RuGa2 [P4/mmm]; r2SCAN; mass density: 8.195 g cm⁻³; mean NN distance: 2.541 angstrom; lattice parameter a: 2.993 angstrom; c: 5.440 angstrom; average distance from the Ga site to its 5 nearest neighbors: 2.561 angstrom
TlSe-type InGaTe2 [I4/mcm], -1% biaxial strain in the (100) plane; r2SCAN; E_strain: 1.132 meV atom⁻¹; mean biaxial stress (tension positive): -0.564 GPa
CsNa₂Cl₃ [P-3m1]; LDA (remark: without LO-TO splitting); highest-frequency Γ mode without LO–TO splitting: 232 cm⁻¹
CoV [Pm-3m], +1% uniaxial strain along [110]; HSE06; N(E) within ~0.2 eV of EF: 0.189 states/eV per atom; spin polarization around the Fermi energy: 48.41 %; maximum atom-resolved spin moment: 1.728 μ_B